gaseous HfF2(NMe2)⁺, singlet, cation of: (dimethylamido)difluorohafnium by ωB97X-D3(BJ) -> Hf Hirshfeld charge 1.31 e, Hirshfeld charge on each F atom -0.22 e, q_Hirshfeld(NMe2) 0.13 e
gaseous HfMeCl3⁺, doublet, cation of: trichloro(methyl)hafnium by ωB97X-D3(BJ) -> Hf Hirshfeld charge 0.82 e, sum of Hirshfeld atomic charges over the CH3 ligand 0.37 e, Hirshfeld charge on each Cl atom -0.06 e, Hirshfeld spin population ρ_spin(Hf) 0.21, Hirshfeld spin population of the methyl group 0.78, Hirshfeld spin population ρ_spin of each Cl 0.00
gaseous HfCl3(NHtBu), name: (tert-butylamido)trichlorohafnium by ωB97X-D3(BJ) -> Hf Hirshfeld charge 0.66 e, minimum Hirshfeld atomic charge q(Cl) -0.21 e, most positive Hirshfeld charge on a single Cl atom -0.19 e, Hirshfeld charge on the tert-butylamido ligand -0.05 e
gaseous HfS2⁻, doublet, anion of: hafnium disulfide by ωB97X-D3(BJ) -> Hf Hirshfeld charge 0.25 e, Hirshfeld charge on each S atom -0.62 e, Hirshfeld spin population ρ_spin(Hf) 0.94, Hirshfeld spin population ρ_spin of each S 0.03
gaseous HfMe2⁻, doublet, anion of: dimethylhafnium by ωB97X-D3(BJ) -> Hf Hirshfeld charge -0.18 e, net charge on each methyl ligand from Hirshfeld population analysis -0.41 e, Hirshfeld spin population ρ_spin(Hf) 0.97, Hirshfeld spin population per CH3 ligand 0.02
gaseous HfH3Cl⁺, doublet, rearranged, cation of: chlorotrihydridohafnium by ωB97X-D3(BJ) -> Hf Hirshfeld charge 0.96 e, minimum Hirshfeld atomic charge q(H) -0.11 e, most positive Hirshfeld charge on a single H atom 0.10 e, Cl Hirshfeld charge -0.04 e, Hirshfeld spin population ρ_spin(Hf) 0.94, lowest Hirshfeld spin population among the hydrogen atoms 0.01
gaseous Hf(SiMe3)Cl3, name: trichloro(trimethylsilyl)hafnium by ωB97X-D3(BJ) -> Hf Hirshfeld charge 0.57 e, Hirshfeld charge on the trimethylsilyl ligand -0.04 e, Hirshfeld charge on each Cl atom -0.18 e
gaseous HfMe4, name: tetramethylhafnium by ωB97X-D3(BJ) -> Hf Hirshfeld charge 0.80 e, net charge on each methyl ligand from Hirshfeld population analysis -0.20 e